Calculated properties

At the r2SCAN+rVV10//rev-vdW-DF2 level, CH₃NH₂ on the (110) surface of molybdenum (remark: the same calculation in rev-vdW-DF2 missed its lab check on binding energies) shows a harmonic free energy of adsorption at 10 Pa (200 °C) of -0.17 eV, a harmonic free energy of adsorption at 10 Pa (300 °C) of 0.07 eV and a harmonic free energy of adsorption at 10 Pa (400 °C) of 0.31 eV.